Simulation summary

Within PET-OMat-S (machine-learned potential), HfTi<sub>3</sub>Al<sub>2</sub>C<sub>2</sub> (P3m1, #156) is found to have an elastic stiffness constant C<sub>44</sub> of 96.71 GPa, a Poisson's ratio (Hill) of 0.194, a v<sub>L</sub> (polycrystal) of 6.916 km/s, a v<sub>t</sub> (polycrystal) of 4.260 km/s and a Debye temperature from elastic constants of 571.1 K.
Rb<sub>4</sub>I<sub>3</sub>F (Pm-3m, #221) was studied in DFT (PBEsol), where its mean atomic volume equals 45 Å^3/atom.
Within MACE-MPA-0 (machine-learned potential), Ti<sub>2</sub>Cd (I4/mmm, #139) ((001) plane strained biaxially by +1.6%, remaining dimensions unchanged) is found to have a lowest zone-center optical phonon frequency (negative if imaginary) of 102.9 cm-1.
Within HSE06 hybrid DFT, ordered GaP<sub>0.5</sub>Sb<sub>0.5</sub> (I-42d, #122) (in the unit cell of Ga<sub>2</sub>PAs) is found to have a calculated energy gap of 1.6 eV.
Within DFT (PBEsol), LiBaF3 (Pm-3m) is found to have a calculated energy gap of 6.6 eV. When it is measured, the band gap is 9.8 eV.
Within PBE0, Sc<sub>2</sub>AlN<sub>3</sub> (I4/mmm, #139) (uniaxially strained by +3% along [001]) is found to have a calculated minimum direct band gap of 2.237 eV.
rock-salt hafnium nitride was studied in PBE+SOC, where its density of electronic states g(E) within roughly 0.2 eV on either side of the Fermi level equals 0.298 states/eV per atom and its average electron speed at the Fermi level equals 10.79 10⁵ m/s.
Within DFT-LDA, Na4I3F (Pm-3m) is found to have a formation energy of -1.7 eV atom⁻¹.